HfWO4 [C2/m]
functional: PBE
electronic DOS in a window of about ±0.4 eV centered on the Fermi energy: 0.314 states/eV per atom

VSi5C6 [P-4m2], at 10 GPa
functional: PBE
electronic DOS in a window of about ±0.4 eV centered on the Fermi energy: 0.200 states/eV per atom

ZrSnS3Te [P3m1], biaxial ε∥ = -1.5%, (0001) plane
functional: LDA
electronic DOS in a window of about ±0.4 eV centered on the Fermi energy: 0.267 states/eV per atom
total energy per atom referenced to zero strain: 3.627 meV per atom
mean in-plane normal stress in the tension-positive convention: -1.685 GPa

ordered Hf0.25Zr0.25Ti0.5Si2 [Cm], biaxial ε∥ = +2.4%, (001) plane
functional: PBEsol
electronic DOS in a window of about ±0.4 eV centered on the Fermi energy: 0.311 states/eV per atom

Ba [I4/mmm]
functional: PBEsol+D3(BJ)
electronic DOS in a window of about ±0.4 eV centered on the Fermi energy: 1.365 states/eV per atom
modulus of rigidity (Hill average): 7.32 GPa
Hill Young's modulus EH: 17.59 GPa
ΔE vs. BCC: -6.61 meV per atom
ν (Hill average): 0.201
measured: Ba (bcc (A2), Im-3m): Poisson's ratio = 0.276; Ba (bcc, Im-3m): shear modulus = 4.9 GPa, Young's modulus = 12.4 GPa

Hf3Nb5C2N6 [Amm2], +2% biaxial strain in the (001) plane
functional: PBEsol
electronic DOS in a window of about ±0.4 eV centered on the Fermi energy: 0.348 states/eV per atom

Hf3Nb2WN6 [Cmmm]
functional: PBE
electronic DOS in a window of about ±0.4 eV centered on the Fermi energy: 0.441 states/eV per atom

BaNi2PAs [P4mm], (100)-layered antiferromagnetic order
functional: PBE
remark: doubtful
electronic DOS in a window of about ±0.4 eV centered on the Fermi energy: 0.709 states/eV per atom

PbGe5C2 [P3m1], 0.5 GPa
functional: r2SCAN
electronic DOS in a window of about ±0.4 eV centered on the Fermi energy: 0.169 states/eV per atom

LiAuSb [F-43m]
functional: r2SCAN
electronic DOS in a window of about ±0.4 eV centered on the Fermi energy: 0.413 states/eV per atom

Ti3W3Al2C4 [P-3m1]
functional: PBE
electronic DOS in a window of about ±0.4 eV centered on the Fermi energy: 0.357 states/eV per atom

Ba2Mn2Sb2O [P6_3/mmc]
functional: AM05
electronic DOS in a window of about ±0.4 eV centered on the Fermi energy: 0.480 states/eV per atom
spin polarisation in the vicinity of the Fermi level: -48.16 %
largest local spin magnetic moment μ_spin: 4.180 Bohr magnetons

As4SeS [Pc]
functional: r2SCAN
remark: doubtful
electronic DOS in a window of about ±0.4 eV centered on the Fermi energy: 0.296 states/eV per atom

WTi3O8 [C222], biaxial ε∥ = +3%, (010) plane
functional: PBEsol
remark: doubtful: the average over energy may be far from the value at the Fermi level itself, and can even change the other way
electronic DOS in a window of about ±0.4 eV centered on the Fermi energy: 0.493 states/eV per atom
spin polarisation in the vicinity of the Fermi level: 17.42 %

ordered NbW0.5Mo0.5S4 [Pmm2], +3% axial strain in the [100] direction
functional: PBE+D3(BJ)
remark: doubtful
electronic DOS in a window of about ±0.4 eV centered on the Fermi energy: 0.439 states/eV per atom

Ni3O4 [I4_1/amd], same cell size and shape as Mn3O4
functional: PBEsol
remark: doubtful: the cells may be in different spin or electronic states, so their differences needn't come from the stated change
electronic DOS in a window of about ±0.4 eV centered on the Fermi energy: 0.704 states/eV per atom
largest local spin magnetic moment μ_spin: 1.308 Bohr magnetons